Simulation summary

With r2SCAN, we obtain for the (11-20) surface of beta-ThSi2 a specific surface energy of 1.0 J m⁻².
Calculations on the (130) surface of Cs3HTe2 (space group P21/c) with r²SCAN+rVV10 yield a specific surface energy of 0.2 J m⁻².
With r²SCAN+rVV10, we obtain for the (010) surface of Mg4ZnSe5 (space group Cmc21) a specific surface energy of 0.5 J m⁻².
Calculations on the (20-21) surface of Y3Ni2In3 (space group P-62m, No. 189) (no spin) with r2SCAN yield a specific surface energy of 1.1 J m⁻².
Calculations on the (101) surface of CrHf15O32 (space group P1) with r2SCAN (remark: may be polar) yield a specific surface energy of 1.5 J m⁻².
Calculations on the (001) surface of CoAu2O5 (space group P-1, No. 2) with r2SCAN yield a specific surface energy of 0.6 J m⁻².
Calculations on the (01-1) surface of La17BiSc6O36 (space group P1, No. 1) with r2SCAN yield a specific surface energy of 1.1 J m⁻².
With r²SCAN+rVV10, we obtain for the (10-1) surface of TiMo3As4 (space group Pm, No. 6) a specific surface energy of 1.5 J m⁻².
Calculations on the (015) surface of La2IrGa (space group Amm2, No. 38) with r2SCAN yield a specific surface energy of 1.0 J m⁻².
With PBEsol, we obtain for the (011) surface of Th5AsSe4 (space group Immm, No. 71) a specific surface energy of 1.1 J m⁻².
Calculations on the (24-1) surface of NaDyO2 (space group C2/c, No. 15) with r2SCAN yield a specific surface energy of 0.8 J m⁻².
Calculations on the (100) surface of Ca3Ir4Ge4 (space group I-43m) (another cut) with PBEsol yield a specific surface energy of 1.5 J m⁻².
With r2SCAN, we obtain for the (100) surface of SrMg8Al4 (space group I4/mmm, No. 139) a specific surface energy of 0.8 J m⁻².
Calculations on the (112) surface of W3Si4 (space group I4/mmm, No. 139) with r²SCAN+rVV10 yield a specific surface energy of 2.9 J m⁻².
With r2SCAN, we obtain for the (130) surface of CsLaCdS3 (space group Cmcm, No. 63) a specific surface energy of 0.3 J m⁻².
Calculations on the (001) surface of YSb3S6 (space group P21/m) with r²SCAN+rVV10 yield a specific surface energy of 0.3 J m⁻².
With r2SCAN, we obtain for the (211) surface of LuB12 (space group Fm-3m) a specific surface energy of 3.0 J m⁻².
With r2SCAN, we obtain for the (001) surface of Nb4Ni5Sn5 (space group I-4, No. 82) (no spin) (remark: may be polar) a specific surface energy of 2.0 J m⁻².
Calculations on the (10-11) surface of DyGa3 (space group R-3m, No. 166) with r2SCAN yield a specific surface energy of 1.1 J m⁻².
Calculations on the (100) surface of FePO4 (space group Pbca) with r²SCAN+U yield a specific surface energy of 0.6 J m⁻².
With r2SCAN, we obtain for the (001) surface of ErBiO3 (space group Ibca, No. 73) a specific surface energy of 0.6 J m⁻².
Calculations on the (10-13) surface of Ti4CuO2 (space group P-3m1) with r2SCAN yield a specific surface energy of 1.7 J m⁻².
Calculations on the (113) surface of BaPd5Sn3 (space group Cmcm, No. 63) with r2SCAN yield a specific surface energy of 1.0 J m⁻².
Calculations on the (100) surface of RuRh16Pt7 (space group Cm) with r2SCAN yield a specific surface energy of 2.5 J m⁻².
Calculations on the (001) surface of Ra2ZrS4 (space group I4/mmm, No. 139) with r2SCAN yield a specific surface energy of 0.3 J m⁻².
With r²SCAN+rVV10, we obtain for the (311) surface of half-Heusler TiPdSn (space group F-43m) (remark: may be polar) a specific surface energy of 1.9 J m⁻².
Calculations on the (10-1) surface of Pb15Tm8MgSb8O48 (space group P1, No. 1) with r2SCAN yield a specific surface energy of 0.8 J m⁻².
Calculations on the (111) surface of Co8N (space group Fm-3m, No. 225) with r2SCAN yield a specific surface energy of 2.0 J m⁻².
With r2SCAN, we obtain for the (11-22) surface of Mg6GaGe2 (space group P-62m, No. 189) a specific surface energy of 0.8 J m⁻².
Calculations on the (110) surface of In2SbP (space group I-42d) with r²SCAN+rVV10 yield a specific surface energy of 0.7 J m⁻².
With r2SCAN, we obtain for the (11-20) surface of hexagonal Fe3Sn a specific surface energy of 1.4 J m⁻².
With r²SCAN+rVV10, we obtain for the (001) surface of trirutile LiTaWO6 a specific surface energy of 0.4 J m⁻².